Computed values

crystal; system; functional; remark; result
amorphous Al2O3 film surface with an areal OH density of 7.2/nm²; "reaction C5HF6O2* + H* → Hhfac at a full inhibitor layer of hexafluoroacetylacetone (enol) (bound by Hhfac + OH* → C5HO2F6* + H2O; 2.7 per nm²), surface cell area 1.11 nm²"; transition-state theory on rev-vdW-DF2//r²SCAN+rVV10; "r2SCAN+rVV10 missed its lab check on layers' densities and losses; one patch of a glass that a learned potential made; the loss may only thin the layer; the slab has a lower form"; "log10 of net reaction events per site per second at 150 °C, disregarding competing reactions 1.5; log10 of net reaction events per site per second at 250 °C, disregarding competing reactions 4.1; log10 of net reaction events per site per second at 350 °C, disregarding competing reactions 5.6; log10 of net reaction events per site per second at 450 °C, disregarding competing reactions 6.7"
native oxide of tungsten, modeled as amorphous WO3 with 4.1 OH per nm²; "reaction MoCl5 → MoCl4* + Cl* at a full inhibitor layer of butanethiol (bound by BuSH + OH* → C4H9S* + H2O; 4.1 per nm²), less one molecule per cell,, 1.46 nm² slab cell, gas phase at 10 Pa"; transition-state theory on optB88-vdW//r²SCAN+rVV10; "not checked against measurements; a product has no bond to the surface, and might desorb; from a constrained structure, not a true saddle; one patch of a glass that a learned potential made; the product can fall back, so it assumes a further step that takes 1 s; with estimated vibrations"; "log10 of net reaction events per site per second at 250 °C, disregarding competing reactions -1.7; log10 of net reaction events per site per second at 400 °C, disregarding competing reactions -3.3; log10 of net reaction events per site per second at 550 °C, disregarding competing reactions -5.1"
bare W(110); "reaction [C2H3O2]* + HfCl4 → Cl* + [C2H3O2]HfCl3* at a full inhibitor layer of acetic acid (bound by AcOH → C2H3O2* + ½ H2; 7.4 per nm²), less one molecule per cell,, 1.48 nm² cell, gas at 10 Pa"; transition-state theory on optB88-vdW//r²SCAN+rVV10; "not checked against measurements; the product can fall back, so it assumes a further step that takes 1 s; with estimated vibrations"; "log10 of net reaction events per site per second at 150 °C, disregarding competing reactions -21.1; log10 of net reaction events per site per second at 250 °C, disregarding competing reactions -19.8; log10 of net reaction events per site per second at 350 °C, disregarding competing reactions -18.8"
H/Ge(100)-(2×1) at one H per dimer atom; reaction Ge-H* + BCl3 → Ge-Cl* + BHCl2, 1.28 nm² slab cell, gas phase at 10 Pa; transition-state theory on optB88-vdW//r²SCAN+rVV10; r2SCAN+rVV10 missed its lab check on sticking probabilities; "log10 of net reaction events per site per second at 150 °C, disregarding competing reactions -0.2; log10 of net reaction events per site per second at 250 °C, disregarding competing reactions -0.1; log10 of net reaction events per site per second at 350 °C, disregarding competing reactions 0.0; log10 of net reaction events per site per second at 450 °C, disregarding competing reactions 0.1"
amorphous HfO2 film surface with an areal OH density of 6.7/nm²; "reaction O-[C3H9Si]* + HfCl4 → O-HfCl3* + [C3H9Si]Cl at a full inhibitor layer of (dimethylamino)trimethylsilane (bound by SiMe3(NMe2) + H* → SiC3H9* + C2H7N; 2.5 per nm²), 1.19 nm² slab cell, gas phase at 10 Pa"; transition-state theory on rev-vdW-DF2//r²SCAN+rVV10; "not checked against measurements; one patch of a glass that a learned potential made; with estimated vibrations"; "log10 of net reaction events per site per second at 150 °C, disregarding competing reactions -4.6; log10 of net reaction events per site per second at 250 °C, disregarding competing reactions -4.0; log10 of net reaction events per site per second at 350 °C, disregarding competing reactions -3.6"
bare Ru(0001); "reaction HfCpCl3 → Hf(C5H5)Cl2* + Cl* (HfCpCl3 = trichloro(cyclopentadienyl)hafnium) at a full inhibitor layer of acetic acid (bound by AcOH → C2H3O2* + ½ H2; 7.6 per nm²), 1.57 nm² cell, gas at 10 Pa"; transition-state theory on optB88-vdW//r²SCAN+rVV10; "not checked against measurements; from a constrained structure, not a true saddle; the final products' energy is unknown; the inhibitors move aside, over an unknown barrier; with estimated vibrations"; "log10 of net reaction events per site per second at 150 °C, disregarding competing reactions -60.6; log10 of net reaction events per site per second at 250 °C, disregarding competing reactions -49.5; log10 of net reaction events per site per second at 350 °C, disregarding competing reactions -41.8"
bare Cu(111) surface; "reaction [C2H5O]* + Ru(EtCp)2 → EtCp* + [C2H5O]Ru(EtCp) (Ru(EtCp)2 = bis(ethylcyclopentadienyl)ruthenium) at a full inhibitor layer of ethanol (bound by EtOH → C2H5O* + ½ H2; 4.7 per nm²), 1.48 nm² slab cell, gas phase at 10 Pa"; transition-state theory on optB88-vdW//r²SCAN+rVV10; "not checked against measurements; from a constrained structure, not a true saddle; with estimated vibrations"; "log10 of net reaction events per site per second at 150 °C, disregarding competing reactions -21.0; log10 of net reaction events per site per second at 250 °C, disregarding competing reactions -16.3; log10 of net reaction events per site per second at 350 °C, disregarding competing reactions -13.2"
a-Si3N4 with 4.3 NH2/nm² and 4.3 NH/nm²; "reaction RuCpEt(CO)2 → RuC9H10O2* (in which the surface's Si-N bond parts; RuCpEt(CO)2 = dicarbonyl(cyclopentadienyl)(ethyl)ruthenium) at a full inhibitor layer of acetylacetone (enol) (bound by Hacac + NH2* → C5H7O2* + NH3; 3.4 per nm²), less one molecule per cell,, 1.16 nm² slab cell, gas phase at 10 Pa"; transition-state theory on optB88-vdW//r²SCAN+rVV10; "not checked against measurements; its edge-sharing tetrahedra may be unusually reactive; one patch of a glass that a learned potential made; the product can fall back, so it assumes a further step that takes 1 s; the slab has a lower form; with estimated vibrations"; "log10 of net reaction events per site per second at 150 °C, disregarding competing reactions -23.0; log10 of net reaction events per site per second at 250 °C, disregarding competing reactions -21.5; log10 of net reaction events per site per second at 350 °C, disregarding competing reactions -20.6"